crystal, symmetry, case, method, workfunction [eV]
Pt2Mo-type VNi2, Immm, "(110) face, 6.1 Å film", DFT (PBEsol), 4.95